Calculated properties

glassy Ga2O3, one N2 molecule / r2SCAN+rVV10 (remark: not checked against measurements; a learned potential made the glass; for the intact gas, which may also react with the glass; in some cells one of the path's saddles is unconfirmed, so the barrier may be too low, or a lower path may be missing, or the barrier is only a lower bound for its path) / 5-cell median of the bottleneck energy on the easiest permeation path through the glass, relative to the permeant in vacuum: 4.03 eV / permeation barrier including zero-point energy, from the gas phase to the top of the easiest path through the glass (median over 5 cells): 4.09 eV / activation energy for diffusion, from the most stable site to the top of the easiest path through the glass (median of 5 cells): 3.54 eV / E_diff incl. ZPE (top of easiest path through the glass vs. lowest site, median of 5 cells): 3.55 eV
glassy GeSe2, one N2 molecule, at the bottleneck in one periodic cell, closest contact 3.03 Å between N of the gas and Se of the glass, opening centred 2.51 Å from the nearest atom of the undisturbed structure / r2SCAN+rVV10 (remark: not checked against measurements; a learned potential made the glass; the top is approximate, as no saddle converged) / ETS − E_gas for permeation (TS: highest point of the easiest path through the glass, gas: free-gas reference state): 0.54 eV / diffusion activation energy ED (maximum along the most favourable pathway through the glass, measured from the most stable site): 0.77 eV / ΔE_ZPE for the barrier to permeation: 0.03 eV
amorphous Zr2Al2O7, one Ne atom, at one cell's bottleneck, in a ring of 2 Al, 3 Zr and 5 O atoms, centred 1.5 Å from the nearest atom of the undisturbed glass, closest contact Ne to O 2.22 Å / r2SCAN+rVV10 (remark: not checked against measurements; a learned potential made the glass; bonds of the glass change) / ETS − E_gas for permeation (TS: highest point of the easiest path through the glass, gas: free-gas reference state): 3.30 eV / diffusion activation energy ED (maximum along the most favourable pathway through the glass, measured from the most stable site): 2.41 eV / ΔE_ZPE for the barrier to permeation: 0.04 eV
glassy MgAl2O4, one He atom, at one cell's bottleneck, in a ring of 3 Al, 1 Mg and 4 O atoms, centred 1.68 Å from the nearest atom of the undisturbed glass, closest contact He to Al 1.93 Å / PBE0-D3(BJ) on r2SCAN+rVV10 geometries (remark: not checked against measurements; a learned potential made the glass) / ETS − E_gas for permeation (TS: highest point of the easiest path through the glass, gas: free-gas reference state): 1.49 eV / diffusion activation energy ED (maximum along the most favourable pathway through the glass, measured from the most stable site): 1.23 eV
amorphous SiOₓ with x = 1.5 (modelled as Si44O66), one triplet O2 molecule, at one cell's bottleneck, in a ring of 10 Si and 9 O atoms, centred 2.49 Å from the nearest atom of the undisturbed glass, closest contact O to O 2.65 Å / r2SCAN on r2SCAN+rVV10 geometries (remark: not checked against measurements; the glass is a bond-switching model; the search can miss sites where the gas takes an electron or reacts) / ETS − E_gas for permeation (TS: highest point of the easiest path through the glass, gas: free-gas reference state): 0.19 eV / diffusion activation energy ED (maximum along the most favourable pathway through the glass, measured from the most stable site): 0.29 eV